DFT results

[r²SCAN] Na3NbO4 (P2/c), no spin: enthalpy of formation = -2.43 eV per atom
[r²SCAN] MoNa2O3 (C2/m, monoclinic): enthalpy of formation = -1.95 eV per atom
[r²SCAN] Cd3Tm (Cmcm, orthorhombic), non-spin-polarized: enthalpy of formation = -0.30 eV per atom
[r²SCAN] Li2ZnO2 (P-3m1): enthalpy of formation = -1.81 eV per atom